DFT results

compound & case & theory & remark & initial-state O 1s binding-energy shift (relative to its element's mean in the defect-free film) [eV] & initial-state O 1s binding-energy shift (relative to the same atom without the defect) [eV] \\
\hline
a-InGaZnO4 cooled at a rate of 3 × 10¹² K/s & O atom (bonded to 1 In and 2 Ga; 3.63 Å from the defect) at an O vacancy holding one H (charge -1; as H on metal; the missing O was bonded to 2 Ga and 1 Zn; nearest metals Zn at 1.4 Å, Ga at 1.4 Å, Ga at 2.0 Å, Zn at 3.4 Å and Zn at 3.7 Å) & DFT-r2SCAN & not checked against measurements; a learned potential made the glass; it may ionize in a larger cell; metals trap two of the electrons, and in HSE06 such forms are almost never as stable as charge +1; without the cell's charged background, about 0.2 eV higher per unit of positive charge; with the core hole its sign may differ & 0.07 & -0.04 \\